r²SCAN+rVV10 run on rhombohedral copper mercury selenide (CuHg2Se) (R-3m, #166) finished: D_calc = 8.86 g/cc, E_compound − E_competing phases = 150 meV per atom, E_coh = 2.06 eV per atom, density of states at the Fermi level = 0.46 per eV per atom